Simulation summary

Crystal & Case & Functional & Remark & Result \\
\hline
chlorine-terminated silicon (111) surface (one Cl per topmost atom) after replacing 0.9 chlorine atoms per square nanometer with fluorine & recoil ejection of F from the surface, PKA: F with 1 F–Si bond to the surface, depth from topmost atom: 0.46 Å, direction: outward normal, cell: 1.15 nm², temperature: 0 K & r2SCAN+rVV10 on r2SCAN geometries & the same calculation in r2SCAN missed its lab check on differences between elements' cohesive energies & single-point removal energy of neutral F with no geometry optimization 5.79 eV \\
rearranged form of bare monoclinic HfO2(001), then modified (O replaced by 2 Cl: 5.7 per nm²) & recoil ejection of HfCl4 from the surface, kick along the outward normal to the group HfCl4 as a whole with ligands that it shared with its neighbours, which has 1 Hf-O and 2 Cl-Hf bonds to the surface and whose Hf lies 1.98 Å below the highest atom, 1.06 nm² cell at 0 K & HSE06 on r2SCAN geometries & not checked against measurements & frozen-fragment dissociation energy for loss of neutral HfCl4 3.76 eV \\